Calculated properties

Formula, Symmetry, Theory, Plasma frequency [eV], "vF,rms [×10⁵ m/s]", Product of resistivity and mean free path [×10⁻¹⁶ Ω m²], "ħω_p,min [eV]", Maximum plasma energy ħω_p [eV], Best-axis ρλ [×10⁻¹⁶ Ω m²]
Ba3MgSn2O9, No. 164, r2SCAN, 1.69, 1.80, 33.8, 0.98, 1.95, 26.0